Computed values

With GGA-PBEsol, we obtain for a neutral Mo vacancy in FeMoV6 [P4/mmm, no. 123] (32-atom cell, from the pure elements) a defect formation enthalpy ΔHf of 3.66 eV. With SOGGA, we obtain for neutral antisite Al on the Mo sublattice in Al3MoTi4 [P4/mmm, no. 123] (32-atom cell) a density of electronic states g(E) within roughly 0.4 eV on either side of the Fermi level of 0.869 states/eV per atom. Calculations on a sheet of ZrSnTe4 [P2/m] (1 layer) with rVV10 yield a formation energy from the elements of -0.31 eV atom⁻¹. Calculations on the La2Se3(0001) surface [R-3c, no. 167] (13.0 Å film) with MS0 yield an EA of 4.37 eV. With r²SCAN, we obtain for Al2VNb [P4/mmm, no. 123] a lattice parameter a of 3.866 Å and a c-axis lattice parameter of 4.120 Å. Calculations on Zn3PdSr4 [Pmm2, no. 25] with r²SCAN yield a density of electronic states g(E) within roughly 0.4 eV on either side of the Fermi level of 0.663 states/eV per atom. Calculations on the InPt2Sc(1 1 0) surface [P4/mmm, no. 123] (17.0 Å film) with LDA yield a theoretical Eg of 0.00 eV. Calculations on Ni substituting for Rh in A15 Cr3Rh [Pm-3n] (1 in 8) with r²SCAN+rVV10 yield a density of electronic states g(E) within roughly 0.4 eV on either side of the Fermi level of 1.324 states/eV per atom. Calculations on CuPtSb [Cmce] with vdW-DF3-opt2 yield a density of electronic states g(E) within roughly 0.4 eV on either side of the Fermi level of 0.380 states/eV per atom. With HSE06, we obtain for Pb substituting for Ga (site 3 of 4) in Ga4Al4NP7 [P1] (1 in 8) (remark: doubtful) a theoretical widest DOS gap near the Fermi level EF of 0.696 eV, a net μ_spin per cell of 0.500 μB and a maximum spin magnetic moment on a single atom of 0.135 μB. Calculations on the ordered HgSe0.5Te0.5(0 1 0) surface [Pmn21, no. 31] (9.0 Å film) with TASK yield an ionisation energy of 5.18 eV. Calculations on a neutral Ge vacancy (next to 2 S, 3 Se and 1 Te) in Ge3SSeTe [P1, no. 1] (36-atom cell, from the pure elements) with r²SCAN yield a defect formation enthalpy ΔHf of 0.18 eV. With PBEsol+DMFT, we obtain for a neutral Pd-on-Mn antisite in MnPd2Ga [I4/mmm] (32-atom cell) a max. long-lived d moment (PM state) of 3.934 μB and a largest instantaneous d-shell moment m_inst of 4.026 μB. Calculations on AlGa2Fe5 [I4/mmm, no. 139] with GGA-PBEsol yield a formation energy from the elements of -0.16 eV atom⁻¹. Calculations on RuCo6 [R-3] with HSE06 yield a net magnetic moment μ of 1.85 μB/atom. Calculations on a neutral Sb vacancy (8-fold site) in MnCaSb2 [P4/nmm, no. 129] (32-atom cell) with r²SCAN+rVV10 (remark: not the ground state) yield a density of electronic states g(E) within roughly 0.4 eV on either side of the Fermi level of 0.525 states/eV per atom, a spin polarisation in the vicinity of the Fermi level of -18.16 %, a net μ_spin per cell of 36.18 μB and a maximum spin magnetic moment on a single atom of 4.358 μB.